Simulation summary

* Ag2 Hg1 S2 Se2 Sn1 (No. 1): DFT (r2SCAN) volume 26.3 Å³ per atom
* Co2 Fe1 Ga2 Ir2 Zn1 (No. 74): MACE-MPA-0 (machine-learned potential) volume 13.0 Å³ per atom
* Ag3 Ni3 Sn2 (No. 99): DFT (r2SCAN) density of states within about 0.2 eV of the Fermi level 0.542 states/eV per atom
* Ge2CdBi2 (I4/mmm), on the lattice of Sn2CdBi2: hybrid DFT (HSE06) theoretical band gap 0.00 eV
* ordered Cd0.5Zn0.5Se0.25Te0.75 (No. 42), C2 order: HSEsol theoretical band gap 1.49 eV
* B2 Mo2 Ta1 (No. 127), +2.4% biaxial strain in the (001) plane, other dimensions held: DFT (r2SCAN) (remark: doubtful) energy relative to the unstrained cell 29.17 meV/atom
* ordered Ta0.25Nb0.75As (No. 8): DFT (PBEsol) formation energy -0.71 eV per atom
* Ba3 Bi4 Sc2 (No. 12): DFT (PBEsol) (remark: doubtful: the gap is so narrow that the bands may be inverted) hole mass (harmonic mean over directions) 0.405 m_e
* HfZr2N (Immm), +0.75% biaxial strain in the (001) plane: DFT (r2SCAN) lattice constant a 3.378 Å, lattice constant b 4.402 Å, lattice constant c 9.831 Å, density 8.518 g/cm³, mean distance to the nearest neighbour 2.238 Å, shortest distance from Zr to its first shell of neighbours 2.274 Å
* K1 Na1 Rb1 Sb1 (No. 186): SevenNet-l3i5 (machine-learned potential) formation energy -0.44 eV per atom
* Al1 Co1 Mg2 (No. 194): TPSS formation energy -0.02 eV per atom
* sodium niobate (NaNbO3) (No. 99): hybrid DFT (HSE06) theoretical band gap 3.14 eV; vs observed: NaNbO3 (perovskite, Pbcm): band gap 3.3 eV